First-principles data

[r2SCAN meta-GGA] a Si dangling bond (backed by two O and one Si) near the interface of SiO2 on Si0.75Ge0.25(110) strained to Si, 1.4 Å into the amorphous SiO2 from interface 1, total charge 0, reaction: Si-H → H in one of that atom's back bonds (remark: one path at one site in one model; the bonds that change differ from those named; the same calculation in HSE06 missed its lab check): reaction energy (final less initial state) = 1.75 eV
[HISS + transition-state theory with a kT/h prefactor] N vacancy near the interface of SiO₂ on the polar faces of GaN, 3.9 Å into the GaN from interface 1, the Ga face, (0001), of GaN against SiO2, total charge +2, reaction: H in the N vacancy → the vacancy + H on a nearby anion (remark: one path at one site in one model; not checked against measurements): log10 of the zero-point-corrected forward rate per second (at 125 °C) = -18.7, log10 of the zero-point-corrected forward rate per second (at 400 °C) = -5.5, log10 of the zero-point-corrected reverse rate per second (at 125 °C) = -4.1, log10 of the zero-point-corrected reverse rate per second (at 400 °C) = 3.1
[r²SCAN+rVV10] O vacancy near the amorphous HfO₂/amorphous In₃GaZn₂O₈ interface, 1.4 Å into the amorphous HfO2 from interface 2, total charge 0, reaction: the O vacancy + H2 → 2 H on its cations (remark: one path at one site in one model; the H2 is bound to the site; the start is hardly a minimum; not checked against measurements): energy of the initial state relative to the neutral site alone and H2 in the gas = 0.91 eV
[PBE0-D3(BJ)/SMD//B3LYP-D4 with no outer waters and a literature proton hydration energy] solution-phase equilibrium [Cu(OH)(H₂O)₅]⁺ ⇄ [Cu(OH)₂(H₂O)₃] + H⁺ + H₂O (solvent: water) (remark: the same calculation in ωB97M-V/SMD missed its lab check; the method's mean absolute error on like measurements is 4.1 log units): pKa at 25 °C = 9.3
[r2SCAN meta-GGA] a-InGaZnO₄ (cooling rate 270 K/ps), O atom (bonded to 1 In, 1 Ga and 1 Zn at 1.85 to 2.07 Å), defect-free, melt-quenched sample 5 (remark: such values missed their lab check; a learned potential made the glass): quadrupole coupling C_Q of ¹⁷O = 4.43 MHz, field-gradient asymmetry η = 0.16
[r²SCAN+rVV10] slab of Si(110) whose top-layer atoms are each capped with one H, etch step (*Si)(*SiH)2Si(OH) + H2O(g) + H2O(g) → (*SiH)2Si(OH)2 + *SiH + H2O(g) (H2O breaking the Si-Si back bond, with a second H2O as the proton's relay), A_cell = 1.25 nm²: length of the new Si-O bond in the product = 1.65 Å, length of the new Si-H bond in the product = 1.49 Å
[r²SCAN+rVV10] clean TiN(100), reaction Ru(EtCp)(dmpd) → Ru(EtCp)* + dmpd* (Ru(EtCp)(dmpd) = (2,4-dimethylpentadienyl)(ethylcyclopentadienyl)ruthenium) at a full inhibitor layer of acetylacetone (enol) (bound by Hacac → C5H7O2* + ½ H2; 3.4 per nm²), less one molecule per cell,, in-plane cell area 1.78 nm² (remark: not checked against measurements; from a constrained structure, not a true saddle; its electronic state is in doubt): activation barrier (from the adsorbed state) = 4.99 eV
[transition-state theory with Eckart tunneling on ωB97M-V//ωB97X-D3(BJ)] gas-phase ligand exchange WH2Cp2 + SiH2Cl2 → WHCp2Cl + SiH3Cl (remark: not checked against measurements): log10 of the rate constant in cm³ molecule⁻¹ s⁻¹ (100 °C, high-pressure limit) = -34.6, log10 of the rate constant in cm³ molecule⁻¹ s⁻¹ (200 °C, high-pressure limit) = -30.3, log10 of the rate constant in cm³ molecule⁻¹ s⁻¹ (300 °C, high-pressure limit) = -27.5, log10 of the rate constant in cm³ molecule⁻¹ s⁻¹ (400 °C, high-pressure limit) = -25.5
[r²SCAN+rVV10] initially bare Cu(111), after adsorbing 9.1 Br per nm², reaction 1/2 Br2(g) → Br(surface), 0.66 nm² cell (remark: this method missed its lab check; a rebuilt layer, which a real surface needn't reach): mean reaction energy (from zero up to this coverage) = -1.59 eV, mean reaction energy (from 6.1 per nm² up to this coverage) = -0.33 eV
[r²SCAN with half a core hole] amorphous indium gallium zinc oxide with an atomic ratio of In:Ga:Zn = 10:1:1, O atom (neighbours Zn at 1.99 Å (which has 4 O), Zn at 2.07 Å (5 O), In at 2.13 Å (4 O), In at 2.16 Å (4 O); 2.43 Å from the defect) at an O vacancy (charge 0; the missing O was bonded to 4 In; nearest metals In at 2.0 Å, In at 2.0 Å, In at 2.5 Å, In at 3.0 Å and Zn at 3.4 Å), 1 eV broadening, energies calibrated against the measured ZnO peak (remark: such values missed their lab check; a learned potential made the glass; it may ionize in a larger cell): onset of the O K-edge absorption (where the cross-section reaches 0.25 Mb) = 531.12 eV, centroid of the O K-edge absorption (over 528 to 548 eV) = 538.24 eV, peak energy of the O K-edge absorption (1st of 3 peaks) = 536.0 eV, peak energy of the O K-edge absorption (2nd of 3 peaks) = 540.8 eV, peak energy of the O K-edge absorption (3rd of 3 peaks) = 542.6 eV
[ωB97M-V/SMD//B3LYP-D4] aqueous cleavage of the Zn-O bond of Zn(OH)(H2O)2-OIn(OH)2(H2O) (a cluster model of an oxide of In, Ga, Zn or Sn, such as IGZO or ITO) by water, hydrolytic cleavage in neat water with 3 additional explicit waters (remark: this method missed its lab check; includes the metal's uptake of water; the metal may hold too few waters; forms with a further bridge, which can be much lower, were left out): Gibbs energy of the reactant complex relative to the separated reactants (25 °C) = -5.5 kJ/mol, Gibbs energy of the transition state relative to the separated reactants (Zn-O breaks, 25 °C) = 28.2 kJ/mol, Gibbs energy of the product complex relative to the separated reactants (25 °C) = 11.2 kJ/mol
[GGA-PBEsol] L12 NbZn3 (space group Pm-3m), r2SCAN structure: mean Fermi velocity = 6.22 ×10⁵ m/s
[r²SCAN-D4//PBE0-D3(BJ)] gas-phase reaction Si(CF3)(OMe)3 → Si(CF3)(OMe)2 + OMe (remark: not checked against measurements): bond dissociation enthalpy at 298 K = 477.4 kJ/mol
[HSE06 hybrid DFT] tetragonal barium titanium oxide, Si interstitial (Siᵢ) (remark: the perfect host is probably unstable at 0 K; a further charge may be stable; a lower state may be missing; this method missed its lab check): highest stable charge = 4 e, lowest stable charge = 0.00 e
[r²SCAN+rVV10] free-standing HfO₂ slab (parent phase: polar orthorhombic Pca21, orientation: (100), cation layers: 8), P ∥ c, 2 H₂O(ads) per face, 25 Å² cell (remark: not checked against measurements; sensitive to the arrangement of H; the k-mesh can miss a band edge): electron affinity (from the bulk band edge, mean of both faces) = 1.26 eV
[r²SCAN ΔSCF on r²SCAN+rVV10 geometries] bare, unpassivated NiSi(010) (space group No. 62, Pnma setting, b shortest), S atom (in CH3S; bonded to C, and to 2 Si of the surface) of reacted MeSH (split into CH3S (on Si) and H (on Si)), adsorbed at a surface density of 0.89 × 10¹⁴ per cm² (remark: its lab check passed, but had no case like this; the thin slab distorts; the surface is metastable, as it has a lower form; other products may be lower): core-level S 2p3/2 binding energy (from the Fermi level, calibrated to one measured line) = 162.88 eV